DFT results

1. Mg2Ga2Se5 (P-3m1, no. 164): PET-MAD-S 1.6+D3(BJ) (machine-learned potential) isotropic shear modulus μ (Hill approximation) 20.72 GPa, Hill Young's modulus EH 50.79 GPa, single-crystal elastic constant C11 97.79 GPa, single-crystal elastic constant C12 37.23 GPa, single-crystal elastic constant C13 10.99 GPa, single-crystal elastic constant C33 27.40 GPa
2. PtAgCu2 (P2/m): EAM (force field) incompressibility 127 GPa